DFT results

We ran HSE06+D3 on CAuClSe (Cmcm) (-1.5% biaxial strain in the (010) plane) and found that its d_max from Au to its first coordination shell is 1.884 Å. We ran GGA-PBEsol on CrAu5 (Cmmm) (-1.2% uniaxial strain along [010]) and found that its d_max from Au to its first coordination shell is 2.939 Å and its avg. transverse strain εT is 0.561 %.